Computed values

ordered Sn$_{0.1}$Si$_{0.9}$ in I-4m2 by GFN1-xTB (tight binding) => cell volume per atom 22.8 A^3/atom
CO$_{8}$SiSn$_{2}$ in C2, biaxial ε$_{∥}$ = +2%, (100) plane by PBEsol+D3(BJ) (remark: doubtful) => hole effective mass (harmonic mean over directions) 6.414 m_0
IrO2 in P42/mnm by r²SCAN => density of states within about 0.2 eV of the Fermi energy 0.464 states/eV per atom
ferrous telluride (FeTe) in Cmme by r²SCAN+rVV10 => magnetization M 0.00 Bohr magnetons per atom
AlGa$_{2}$InN$_{6}$Y$_{2}$ in P1, +1.6% biaxial strain in (001), no Poisson relaxation by PET-MAD-S 1.6+D3(BJ) (machine-learned potential) => strain energy 7.884 meV/atom, ⟨σ$_{∥}$⟩ (tension positive) 5.587 GPa
BaCo$_{4}$InO$_{7}$ in Cmc2$_{1}$ by PBE+U => computed band gap on the k-point mesh, which may exceed the true gap (0 if below 0.1 eV) 0.43 eV
Cd$_{4}$Mg$_{3}$S$_{2}$Se$_{5}$ in R3m by PET-OMAD-S (machine-learned potential) => second-order elastic constant C$_{44}$ 12.13 GPa
AsSbSr$_{3}$ in Pm-3m, P = 2 GPa by revTPSS => effective mass of electrons 0.06 m_0